First-principles data

According to DFT-r2SCAN, Be₇C₂N₂ (space group Fd-3m) has a bulk modulus K of 214 GPa.
According to r2SCAN+rVV10, K₅H(CN₂)₂ (space group P4/ncc) has a bulk modulus K of 30 GPa.
At the DFT-r2SCAN level, Ti₃GeN₂ (space group P6₃/mmc) shows a bulk modulus K of 210 GPa.
According to DFT-r2SCAN, Ni8Cu3Ga4Sn2Ge2 (space group Pm) has a bulk modulus K of 146 GPa.
According to r2SCAN+U, Eu₃FeO₆ (space group Cmc2₁) has a bulk modulus K of 130 GPa.
At the r2SCAN+rVV10 level, Ag₂(AsF₆)F (space group Fd-3m) shows a bulk modulus K of 48 GPa.
According to r2SCAN+rVV10, La2Rh4Pb3 (space group Cmce) has a bulk modulus K of 115 GPa.
At the DFT-r2SCAN level, Pb3Ru3O10 (space group I41/amd) shows a bulk modulus K of 149 GPa.
At the r2SCAN+rVV10 level, La₃Bi₂Se (space group P-3m1) shows a bulk modulus K of 59 GPa.
At the DFT-r2SCAN level, KWO₃ (space group P6₃/mmc) shows a bulk modulus K of 99 GPa.
At the DFT-r2SCAN level, ZrFe₄P₁₂ (space group Im-3) shows a bulk modulus K of 171 GPa.
At the DFT-r2SCAN level, Rb₂NaCa₄CuI₁₂ (space group C2/m) shows a bulk modulus K of 13 GPa.
At the DFT-r2SCAN level, Ba₄RuO₆ (space group I4/mmm) shows a bulk modulus K of 100 GPa.
According to DFT-r2SCAN, CuSbSe (space group Cm) has a bulk modulus K of 50 GPa.
According to r2SCAN+rVV10, NaHf₄Cu₂Si₄As₂Te₂Cl (space group I4/mmm) has a bulk modulus K of 63 GPa.
According to DFT-r2SCAN, K₂Ti₃O₇ (space group P2₁/m) has a bulk modulus K of 99 GPa.
According to DFT-r2SCAN, Ag₃SiO₄ (space group P4/nmm) has a bulk modulus K of 92 GPa.
According to DFT-r2SCAN, Li₂BeO₂ (space group Ibam) has a bulk modulus K of 113 GPa.
According to DFT-PBEsol, Ti2TaO2N (space group Amm2) has a bulk modulus K of 253 GPa.
According to DFT-PBEsol, CsBaBi₂Nb₃O₁₂ (space group R32) has a bulk modulus K of 38 GPa.
According to DFT-r2SCAN, Mg₇H₁₂F₂ (space group P2₁/c) has a bulk modulus K of 57 GPa.
According to DFT-r2SCAN, 4H-GaAs (space group P63mc) has a bulk modulus K of 72 GPa. In the lab, GaAs (F-43m) shows a bulk modulus of 75.5 GPa (300 K, adiabatic).
At the DFT-r2SCAN level, Hf₂GaC (space group R-3m) shows a bulk modulus K of 147 GPa.
At the DFT-r2SCAN level, TlBa₄In₃O₁₀ (space group Pma2) shows a bulk modulus K of 100 GPa.